trigonal SrLaPd2P2 (P-3m1)
functional: r²SCAN
unscreened plasma energy of free electrons: 3.67 eV
least unscreened plasma energy over polarisations: 0.56 eV
lowest plasmon: 13.86 eV
sunlight absorbed by an opaque piece: 56 %
daylight through a 10 nm film: 41 %
width of hyperbolic range: 0.70 eV

tetragonal Hf3FeRu4 (P4/mmm)
functional: r²SCAN
net moment: 0.57 μB per atom